First-principles data

## MgNiF4 (Cmmm)
HSEsol results
calculated energy gap between occupied and unoccupied states: 5.851 eV
maximum local spin moment: 1.798 μ_B

## MoSSe (P3m1), Sb substituting for Mo (site 4 of 4), 25% Sb
PBE+D3(BJ) results
calculated energy gap between occupied and unoccupied states: 0.000 eV

## WMoS4, V_Mo^{0} in a sheet, supercell size: 36 atoms
HSE06 results
calculated energy gap between occupied and unoccupied states: 0.692 eV

## Mo2S3Se (Pmn21), P_S (site 3 of 3), 16.7% P-doped
GFN1-xTB (tight binding) results
calculated energy gap between occupied and unoccupied states: 0.000 eV

## Sb4Te5Se (P1), Se_Te^{0} (site 5 of 5), supercell size: 30 atoms
LDA results
calculated energy gap between occupied and unoccupied states: 0.106 eV

## InGaAlAs3 (Cm)
LDA results
calculated energy gap between occupied and unoccupied states: 0.160 eV

## ZrO2 (P42/nmc), Y_Zr, 1 out of 8
PBE0 results
remark: doubtful: the moment doesn't fit the electron count, so bands are partly filled on this k-mesh
calculated energy gap between occupied and unoccupied states: 0.000 eV
cell spin magnetic moment: 0.502 μ_B
maximum local spin moment: 0.043 μ_B

## Cs2SnI6 (Fm-3m), neutral Sn-on-I antisite, 36-atom cell
PBEsol results
calculated energy gap between occupied and unoccupied states: 0.000 eV

## Ca2NF (R-3m), V_N^{0}, supercell size: 28 atoms
HSE06@PBE results
calculated energy gap between occupied and unoccupied states: 1.130 eV
cell spin magnetic moment: 1 μ_B
maximum local spin moment: 0.018 μ_B

## SrC2-II (C2/c), neutral C vacancy, 24-atom cell
HSE06@PBE results
calculated energy gap between occupied and unoccupied states: 1.223 eV
cell spin magnetic moment: 2 μ_B
maximum local spin moment: 0.472 μ_B

## WO3 (Pm-3m), V_W^{0}, supercell size: 32 atoms
HSEsol results
calculated energy gap between occupied and unoccupied states: 0.000 eV
cell spin magnetic moment: 6 μ_B
maximum local spin moment: 0.889 μ_B

## ZnSnO2 (Pm), N substituting for O (3-fold site), 25% N
WC results
calculated energy gap between occupied and unoccupied states: 0.000 eV